First-principles data

crystal & symmetry & system & method & remark & ⁶⁹Ga principal hyperfine coupling constant (smallest in magnitude) [MHz] & ⁶⁹Ga A-tensor eigenvalue of intermediate magnitude [MHz] & ⁶⁹Ga principal hyperfine coupling constant (largest in magnitude) [MHz] \\
\hline
wurtzite GaN & P63mc & Nb on Ga's site, charge +1, spin 1/2, about C1 symmetry, nucleus: Ga with 4 N at 1.93 to 1.98 Å, 3.16 Å from the atom with the most spin & DFT-HSE06 & the isotropic part lacks core polarization & 75.9 & 76.5 & 84.6 \\
zinc-blende gallium arsenide & - & Cr-on-Ga substitution, charge 0, spin 3/2, about C3v symmetry, nucleus: Ga with 4 As at 2.44 to 2.46 Å, 3.97 Å from the atom with the most spin, mean of 3 alike & DFT-HSE06 & the isotropic part lacks core polarization & 14.7 & 15.7 & 16.0 \\
β-gallium oxide & - & Al-Li pair (Al_Ga–Li_Ga), charge +1, spin 3/2, on the Ga site with 4 O at a mean 1.84 Å and the Ga site with 6 O at a mean 2.00 Å, about C1 symmetry, nucleus: Ga with 4 O at 1.82 to 1.89 Å, 3.64 Å from the atom with the most spin & DFT-HSE06 & the ground state is unsure; the isotropic part lacks core polarization & -25.4 & -26.4 & -26.8 \\